{"formula": "cubic CsK2Sb", "sg": "#225", "case": "Cs-on-K antisite, under the most favorable growth conditions for the defect", "xc": "r2SCAN+rVV10 with HSE06 band edges", "formation energy (charge 0, Fermi level at VBM) [eV]": 0.09}
{"formula": "bixbyite In2O3", "sg": "Ia-3", "case": "Si on In's site, site 8a at 0 0 0, in the growth that favours it most", "xc": "r2SCAN with HSE06 band edges", "remark": "further charges may be stable", "formation energy (charge +1, Fermi level at VBM) [eV]": -1.32, "formation energy (charge 0, Fermi level at VBM) [eV]": 1.25}
{"formula": "monoclinic HfO2", "sg": "P21/c", "case": "Ca on Hf's site next to Lu on Hf's site", "xc": "HSE06", "remark": "the host may rearrange around Ca_Hf–Lu_Hf(+2); another spin is within 0.1 eV", "spin magnetic moment in the +2 charge state [Bohr magnetons]": 1}
{"formula": "wurtzite-derived Mg2SbN3", "case": "H in an interstitial position, under the most favorable growth conditions for the defect", "xc": "r2SCAN with HSE06 band edges", "formation energy (charge +1, Fermi level at VBM) [eV]": -0.93, "formation energy (charge 0, Fermi level at VBM) [eV]": 1.73, "formation energy (charge -1, Fermi level at VBM) [eV]": 4.85}